At the r²SCAN on r²SCAN+rVV10 geometries level, a C atom (bonded to H, 2 C and Mg; C-C 1.40 to 1.45 Å, C-Mg 2.50 Å) of intact adsorbed MgCp2 on bare, unpassivated (0001) surface of the α polymorph of Al2O3 (coverage 0.73 per nm²) (remark: partly dissociated, with a bond stretched by over 18%) shows a Q_Bader of C (ground state) of -0.25 e, a net Bader charge of the core-ionized carbon atom, core-hole charge included of -1.31 e and a gain in QTAIM electron population of the adsorbate due to the core hole (exaggerates the charge transfer) of 0.12. According to r²SCAN on r²SCAN+rVV10 geometries, a C atom (in CH3; bonded to 3 H, and to 3 Mo of the surface) of the adsorbed product of the step NMe2* → NMe* + CH3* (earlier: NMe2 is adsorbed alone) on bare Mo(110) (coverage 0.89 per nm²) (remark: the product may have lower forms) has a Q_Bader of C (ground state) of -0.60 e, a net Bader charge of the core-ionized carbon atom, core-hole charge included of -1.30 e and a gain in QTAIM electron population of the adsorbate due to the core hole (exaggerates the charge transfer) of 0.61. According to r²SCAN on r²SCAN+rVV10 geometries, a C atom (bonded to H, 2 C and N; one of 2 alike) of intact adsorbed SiH3(NiPr2) on dried a-SiO2 with strained, exposed Si atoms and 1.4 free OH groups per nm² (coverage 0.69 per nm²) (remark: one small patch, and a learned potential made the glass; the surface is metastable, as it has a lower form; at best metastable, as a reacted form is lower) has a Q_Bader of C (ground state) of 0.24 e, a net Bader charge of the core-ionized carbon atom, core-hole charge included of -0.78 e, a gain in QTAIM electron population of the adsorbate due to the core hole (exaggerates the charge transfer) of 0.10 and an initial-state C 1s CLS range over like atoms (max − min) of 0.13 eV. According to r²SCAN on r²SCAN+rVV10 geometries, a C atom (bonded to H and 2 C, and to 2 Ru of the surface) of intact adsorbed (benzene)(1,3-cyclohexadiene)ruthenium on clean (0001) surface of ruthenium (coverage 0.99 per nm²) (remark: partly dissociated, with a bond stretched by over 18%; at best metastable, as a reacted form is lower) has a Q_Bader of C (ground state) of -0.24 e, a net Bader charge of the core-ionized carbon atom, core-hole charge included of -1.18 e and a gain in QTAIM electron population of the adsorbate due to the core hole (exaggerates the charge transfer) of 0.91.